DFT results

r2SCAN gives an O atom (bonded to 3 Ga; 3.19 Å from the defect) at interstitial H (charge +1; as a hydroxyl; nearest metals Ga at 2.3 Å, Ga at 2.4 Å, Ga at 2.6 Å, Zn at 2.6 Å and Ga at 3.1 Å) in amorphous Ga-Zn oxide (Ga:Zn = 5:1) (remark: not checked against measurements; a learned potential made the glass; without the cell's charged background, about 0.2 eV higher per unit of positive charge; with the core hole its sign may differ) a ΔE_B(O 1s, initial state) with respect to the pristine-film O average of 0.79 eV and an O 1s binding energy shift without final-state effects, relative to the same atom in the absence of the defect of 0.48 eV.